Calculated properties

r²SCAN+rVV10 gives IrF4 [Cmce] a hole mass (along a) of 9.0 m_e, a hole mass (along b) of 10 m_e and a hole mass (along c) of 11 m_e. r²SCAN+rVV10 gives VSiTe [P4/nmm] a permittivity at 633 nm (ε1) of 9.5 and a permittivity at 633 nm (ε2) of 16.